Computed values

Ca₂HgSn (No. 139) by BLYP (remark: doubtful: the gap is so narrow that the bands may be crossed or inverted) → calculated energy gap 0.14 eV
SrCa (No. 123), (110) facet, 17.3 Å thick layer by r2SCAN+D4 → calculated energy gap 0.00 eV
Al₂Cu (No. 164) by GGA-PBEsol → calculated energy gap 0.00 eV; vs experimental value: Al2Cu (Al2Cu type, I4/mcm): band gap = 0 eV (a metal, no gap)
CdHgBeZnS4 (Cm) by r²SCAN → calculated energy gap 1.21 eV
Mn₂P₂SeS₅, sheet by GGA-PBE (remark: not the ground state) → calculated energy gap 0.00 eV
BaSrHf2O6 (Fm-3m) by GGA-PBE → calculated energy gap 3.67 eV
AlVC2 (R3m) by LDA → calculated energy gap 0.81 eV
Bi₃SbSe₃Te₃ (No. 6), sheet, 2-layer by LDA → calculated energy gap 0.50 eV
TiPdSi (No. 216), (110) facet, 10.3 Å thick layer by HSE03 (remark: doubtful: the step to a band edge, which was taken from another method's bands, may not hold here) → calculated energy gap 0.32 eV
LiMgN (lithium magnesium nitride), (101) film, approximately 12 Å thick, with Ag on the outermost Li sites by HSE → calculated energy gap 1.00 eV
Al4P2S3 (P-6m2) by PBE+D3 → calculated energy gap 0.00 eV
BiSb₇S₆Se₆, sheet by HSE → calculated energy gap 1.30 eV